1. ErV2Ga4 in I4/mmm: vdW-DF2 magnetic moment 0.40 μ_B/atom
2. Mn2Zr2CGe2 in I4/mmm: DFT-r2SCAN magnetic moment 0.93 μ_B/atom
3. MnFe2CoNi2 in P4/mmm, (1 1 0) facet, 6.9 Å film: SOGGA magnetic moment 1.97 μ_B/atom
4. FeRuAg2O8 in I-4: DFT-PBEsol magnetic moment 0.11 μ_B/atom
5. BaMn2Ge2 in I4/mmm, (1 0 1) facet, 7.7 Å film: DFT-PBEsol magnetic moment 0.85 μ_B/atom
6. pyroxene-type iron metagermanate, (1 1 0) facet, 13.0 Å film: vdW-DF magnetic moment 0.80 μ_B/atom
7. FeRhPdZn in F-43m, (1 1 0) facet, 4.2 Å film: DFT-HSE06 magnetic moment 1.05 μ_B/atom
8. BaCoTe2O8 in C2/m, (100) surface, 8.5 Å film: DFT-HSE06 magnetic moment 0.25 μ_B/atom